| Formula | Space group | Theory | Worst-axis ρ0λ [×10⁻¹⁶ Ω m²] |
|---|---|---|---|
| Sr2Au4Zn3Ga | P-4m2 | r2SCAN | 31.8 |